Simulation summary

Crystal, Space group, Method, Result
LaCe(AsO4)2, I-4m2, r²SCAN+U, computed minimum vertical gap between the valence and conduction bands 1.95 eV
double perovskite ReSr₂LiO₆, Fm3̄m, r²SCAN, VB1–VB2 splitting 0.00 eV
cubic SnAuCaSr, F4̄3m, r²SCAN, imaginary dielectric function ε_2 (interband only) at 3 eV 6.9; imaginary dielectric function ε_2 (interband only) at 5 eV 3.2
monoclinic CuAg₂Te₂S₆, C2/m, r²SCAN, avg. Bader charge (Ag) 0.52 e; avg. Bader charge (Cu) 0.69 e; avg. Bader charge (Te) 1.21 e; avg. Bader charge (S) -0.69 e